With DFT (r2SCAN), we obtain for VCr$_2$AlO$_6$ (R3, rhombohedral) (remark: not the ground state) a magnetic moment of 0.80 μB per atom.

With DFT (PBE), we obtain for CoNiCu (P3m1, trigonal) (uniaxial strain ∥ [11$\bar{2}$0]: -2.4%) a magnetic moment of 0.72 μB per atom.

With DFT (PBEsol), we obtain for Pb2ZrTiO6 (P4mm) (-0.5% uniaxial strain along [110]) a volume of 13.5 Å³ per atom.

Calculations on Sc$_3$AlO$_6$ (Cm, monoclinic) with DFT (PBE) yield a formation energy of -3.30 eV per atom.

With PET-OMAD-S (machine-learned potential), we obtain for LaSc$_2$S$_4$I (P4/mmm, tetragonal) (uniaxial strain ∥ [100]: -3%) an energy relative to the unstrained cell of 3.077 meV/atom and a uniaxial stress, positive in tension of -0.988 GPa.

Calculations on the indium gallium aluminum nitride InGaAl2N4 (Cm) (+2.4% uniaxial strain along [010]) with DFT (PBEsol) yield a volume of 12.0 Å³ per atom.

With DFT (PBE), we obtain for B1 MgSe (uniaxial strain ∥ [110]: +1.5%) a volume of 21.1 Å³ per atom.

With DFT (r2SCAN), we obtain for cubic spinel CoFe$_2$O$_4$ a formation energy of -1.55 eV per atom. In experiments on it, the formation enthalpy is -1087.4 kJ/mol (298 K).

Calculations on CoNi$_2$Fe$_2$ (I4/mmm, tetragonal) with DFT (PBE) yield a volume of 11.4 Å³ per atom.

With MACE-MPA-0 (machine-learned potential), we obtain for Ti$_3$VO$_8$ (P2/m, monoclinic) a volume of 10.6 Å³ per atom.

Calculations on La2C3 (I-43d) (+0.8% biaxial strain in the (001) plane) with PET-MAD-S 1.6 (machine-learned potential) yield an energy relative to the unstrained cell of 1.210 meV/atom and a mean in-plane stress, positive in tension of 1.425 GPa.

Calculations on SnGeSi$_4$O$_{12}$ (C2, monoclinic) (under biaxial strain of -1.6% in the (001) plane) with HSE06@PBE yield a calculated smallest direct gap of 5.720 eV.